Task: estimate the r2SCAN meta-GGA result for orthorhombic Nb3AlB4 (Pmmm).
Answer: worst-axis ρ0λ 25.3 ×10⁻¹⁶ Ω m²

Task: estimate the r²SCAN+rVV10 result for Ba8Rh2Pt (C2/m).
Answer: worst-axis ρ0λ 53.4 ×10⁻¹⁶ Ω m²

Q: What does r²SCAN+rVV10 give for orthorhombic CsCe2S6 (Amm2)?
A: The formation enthalpy is -1.72 eV atom⁻¹.

Task: estimate the r2SCAN meta-GGA result for orthorhombic Cr2NiPd6 (Fmmm).
Answer: mean Cr Bader volume 10.3 Å³, mean Ni Bader volume 11.4 Å³ and mean Pd Bader volume 16.0 Å³

Q: What does r2SCAN meta-GGA give for monoclinic Hf5ZrN4 (C2/m)?
A: The number of 5d electrons per hafnium atom in filled states is 2.7, the centre of gravity of the occupied Hf 5d states with respect to the Fermi energy is -2.84 eV, the number of 4d electrons per zirconium atom in filled states is 2.5, the centre of gravity of the occupied Zr 4d states with respect to the Fermi energy is -4.13 eV, the number of 2p electrons per nitrogen atom in filled states is 4.1 and the centre of gravity of the occupied N 2p states with respect to the Fermi energy is -5.52 eV.

Task: estimate the r2SCAN meta-GGA result for V2Ni3Rh3 (Pmmm).
Answer: mean V Bader volume 9.1 Å³, mean Ni Bader volume 11.4 Å³ and mean Rh Bader volume 15.3 Å³

Q: What does r²SCAN+rVV10 give for tetragonal LiEuBr4 (I4_1/a)?
A: The on-site magnetic moment m_Eu is 6.38 μ_B and the on-site magnetic moment m_Br is -0.09 μ_B.

Task: estimate the r2SCAN meta-GGA result for hexagonal SrAu3Zn2 (P6/mmm).
Answer: Sr-site Vzz 3.75 ×10²¹ V/m², Sr-site field-gradient asymmetry parameter 0.00, Sr quadrupolar coupling magnitude 27.7 MHz, highest Sr NQR frequency 4.61 MHz, Zn-site Vzz -3.69 ×10²¹ V/m² and Zn-site field-gradient asymmetry parameter 0.00